Compound, Space group, Method, Result
RuB₂, Pmmn, "r2SCAN, with independent particles", "film extinction coefficient at 193 nm 2.07; optical constant n of the film at a wavelength of 193 nm 2.04; layer thickness d (OD = 3, λ = 193 nm) 51 nm"
Sm₃Co₆Sn₅, Immm, "r2SCAN, with independent particles", "film extinction coefficient at 193 nm 2.34; optical constant n of the film at a wavelength of 193 nm 1.57; layer thickness d (OD = 3, λ = 193 nm) 46 nm"
TbPdIn, P-62m, "r2SCAN, with independent particles", "film extinction coefficient at 193 nm 1.69; optical constant n of the film at a wavelength of 193 nm 1.16; layer thickness d (OD = 3, λ = 193 nm) 66 nm"
Sb4As3, R-3m, "r2SCAN+rVV10, with independent particles", film extinction coefficient at 193 nm 2.23; optical constant n of the film at a wavelength of 193 nm 0.75
Tm₆RuO₁₂, R3̄, "r2SCAN, with independent particles", film extinction coefficient at 193 nm 0.49; optical constant n of the film at a wavelength of 193 nm 2.15
double perovskite LiLa₂IrO₆, -, "r2SCAN with the gap of HSE06, with independent particles", film extinction coefficient at 193 nm 0.28; optical constant n of the film at a wavelength of 193 nm 2.63
La3As2O, Pnma, "r2SCAN+rVV10, with independent particles", film extinction coefficient at 193 nm 1.96; optical constant n of the film at a wavelength of 193 nm 1.94
Sc₂SiTe, Cmcm, "r2SCAN, with independent particles", film extinction coefficient at 193 nm 2.08; optical constant n of the film at a wavelength of 193 nm 1.80